DFT results

formula & theory & remark & separation energy per unit area with respect to the crystal's relaxed free surfaces [J/m^2] & bulk W_sep on the GB planes [J/m^2] \\
\hline
the Σ85 (11 7 0)[001] symmetric tilt grain boundary in bcc Mo & r²SCAN & not checked against measurements & 4.55 & 6.57 \\